According to rev-vdW-DF2, the reaction Ru(C6H6)(chd)* → Ru(C6H6)* + chd* on Ru(0001) precovered with 1.3 chd per nm² (1.59 nm² cell, chd: 1,3-cyclohexadiene) (remark: this method missed its lab check on clean surfaces' barriers; the search may have missed a lower arrangement of the layer; the clean surface's value is doubtful; only an estimate, as no saddle converged; it binds differently on the clean surface) has a transition-state destabilization relative to the clean surface, both energies referenced to the gas (positive = less stable) of 2.52 eV.
According to RPBE//rev-vdW-DF2, the reaction Rh(acac)(CO)2* + O* → Rh(CH3C(O)CHC(CH2)O)(CO)2* + OH* on Rh(111) precovered with 7.6 O per nm² (1.57 nm² cell, acac: acetylacetonate) (remark: the layer rearranges into a higher form than its reference, and a lower one may exist; the search may have missed a lower arrangement of the layer; the clean surface's cell may differ in width) has a transition-state destabilization relative to the clean surface, both energies referenced to the gas (positive = less stable) of 3.24 eV.
At the RPBE//rev-vdW-DF2 level, the reaction N2H4* → 2 NH2* on Mo(110) precovered with 1.7 PhEt per nm² (1.75 nm² cell, PhEt: ethylbenzene) (remark: the search may have missed a lower arrangement of the layer; the clean surface's cell may differ in width) shows a transition-state destabilization relative to the clean surface, both energies referenced to the gas (positive = less stable) of 0.62 eV.